With GW (G0W0@PBE), we obtain for rutile TiO2 in P42/mnm (+2.4% biaxial strain in the (110) plane) a calculated band gap of 2.9 eV. Experiment gives unstrained TiO2 (rutile, P42/mnm) a band gap of 3.05 eV (crystalline).